Heusler Fe2GaV ((001)-plane biaxial strain: -2.25%, cell clamped out of plane) was studied in r²SCAN+SOC, where its density of states within about 0.2 eV of the Fermi level equals 0.037 states/eV per atom, its energy relative to the unstrained cell equals 22.10 meV/atom and its mean in-plane stress, positive in tension equals -14.60 GPa.

SrPdAg4 [P-6m2, hexagonal] was studied in r2SCAN (remark: without LO-TO splitting), where its highest zone-center phonon frequency equals 204 cm⁻¹.

Sr2Zn4AlInSi2 [C2, monoclinic] was studied in PBEsol, where its longitudinal speed of sound in a polycrystal equals 4.935 km/s, its transverse speed of sound in a polycrystal equals 3.020 km/s and its elastic Debye temperature equals 366.7 K.

Within PET-OMat-S (machine-learned potential), Mg2HgZn2Te5 [R3m] is found to have a volume of 33.0 Å³ per atom.

Within HISS+SOC, Ta2Ru2PtCo3 [C2/m] is found to have a volume of 13.4 Å³ per atom.

MgCdHgSe3 [Cm] was studied in PBEsol+D3(BJ), where its hole mass (harmonic mean over directions) equals 0.171 m_e.

BaSrAl4 [Imm2, orthorhombic] was studied in r²SCAN+D3(BJ)+SOC, where its formation energy equals -0.28 eV per atom.

In5P3As2 [Imm2, orthorhombic] was studied in MVS, where its hole mass (harmonic mean over directions) equals 0.254 m_e.

Li3UO4 [I4/mmm, tetragonal] (+2% [100] uniaxial strain) was studied in r2SCAN, where its volume equals 10.5 Å³ per atom.

Be3Zn2SeTe4 [R3m, rhombohedral] (-1.5% [11-20] uniaxial strain) was studied in r2SCAN (remark: without LO-TO splitting), where its highest zone-center phonon frequency equals 520 cm⁻¹.

Within r2SCAN, AgIn2S3I [Cm, monoclinic] is found to have a formation energy of -0.66 eV per atom.

Within SevenNet-l3i5 (machine-learned potential), AgGa4AlSe8 [P-42m, tetragonal] is found to have a shear modulus (Hill average) of 15.92 GPa, a Young's modulus (Hill average) of 40.65 GPa, an elastic constant C11 of 48.83 GPa, an elastic constant C12 of 30.08 GPa, an elastic constant C13 of 20.29 GPa and an elastic constant C33 of 38.96 GPa.

Within RS-DDH, Cs2NaAlF6 [Fm-3m, cubic] is found to have a calculated band gap of 11.86 eV.

Within GAM, Pb4SnS4Se [R-3m, rhombohedral] (biaxial ε∥ = +2%, (0001) plane) (remark: without LO-TO splitting) is found to have a highest zone-center phonon frequency of 208 cm⁻¹.

Y2CoRu3P4 [C222] (+1% biaxial strain in the (001) plane) was studied in PBEsol+DMFT, where its largest lasting moment of a d shell in the paramagnet equals 0.345 μB, its largest instantaneous moment of a d shell equals 1.446 μB and its mass enhancement of the quasiparticles equals 1.319.

VFeF6 [R-3] was studied in PBEsol, where its lattice constant a equals 5.346 Å, its lattice constant c equals 13.30 Å, its density equals 3.342 g/cm³, its mean distance to the nearest neighbour equals 1.883 Å, its shortest distance from F to its first shell of neighbours equals 1.870 Å and its longest distance from F to its first shell of neighbours equals 1.970 Å.